DFT results

[r²SCAN+rVV10] adsorbate-free Re (0001) facet, Si atom (in C3H9Si; bonded to 3 C, and to 3 Re of the surface) of the adsorbed product of the step SiMe3(NMe2) → SiMe3* + NMe2*, adsorbed at an areal density of 0.95/nm² (remark: the product may have lower forms): shortest Si–C bond length = 1.91 angstrom, length of the longest silicon–carbon bond = 1.92 angstrom, shortest Si–Re bond length to the surface = 2.60 angstrom, d_max(Si–Re_surf) = 2.65 angstrom, height above the topmost non-hydrogen atom of the adsorbate-free surface = 2.1 angstrom
[ωB97X-D3(BJ)] gaseous IrH(CH3)Cl3 (remark: a species has a lower, rearranged form): μ_tot = 2.58 D
[r²SCAN+rVV10//rev-vdW-DF2] reaction Ru(C2H5)Cp(CO)2* → Ru(C2H4)Cp(CO)2* + H* on Ru(10-11) (remark: this method puts whole depositions too far uphill; a ligand is bound by another atom than usual; an adsorbate's ring lies on the surface, and has nearly left its metal): surface reaction energy ΔE, each adsorbate in its own cell = -1.82 eV
[HISS] silicon vacancy (V_Si) in the vicinity of the Si(001)-HfO2 interface, 0.3 Å into the Si from interface 2, the lower (001) face of Si against HfO2, at a site bonded to 2 O + 2 Si, Fermi level at the VBM of Si, against Si (remark: one site in one model; includes a wider rearrangement of the stack; not checked against measurements): formation energy of the +2 charge state = 0.77 eV, formation energy of the 0 charge state = 1.37 eV, formation energy of the -1 charge state = 2.96 eV